We ran HISS on Hf-site Ir in monoclinic hafnium dioxide (net spin 0 μB at charge -1 and 1 μB at charge -2) (remark: a lower electronic state was found; one charge is never the lowest (negative U); such values missed their lab check) and found that its vertical optical transition energy for electron ionization at q = -2 is 4.45 eV. When Ga-site Tc in monoclinic gallia (on the Ga site with 6 O neighbours at a mean 2.00 Å, net spin 1 μB at charge +3 and 2 μB at charge +2, in a metastable form at charge +3) is calculated with HSE06 (remark: the host also self-traps holes; such energies were too low in their lab check), the vertical optical transition energy for hole ionization at q = +3 is 1.21 eV.